Simulation summary

a-InGaZnO4 at a low density of 5.53 g/cm³, In atom (bonded to 5 O; 3.37 Å from the defect) at an O vacancy holding one H (charge +1; as H on metal; the missing O was bonded to 1 In and 2 Ga; nearest metals Ga at 1.8 Å, Ga at 1.8 Å, In at 2.2 Å, Zn at 3.4 Å and In at 3.4 Å) by LAK on r²SCAN geometries (remark: such values missed their lab check, which had only other elements; a learned potential made the glass) => ¹¹⁵In NQCC (C_Q) 283 MHz